DFT results

- NbWC (P4/nmm): r2SCAN+SOC atomic volume 13.1 Å^3/atom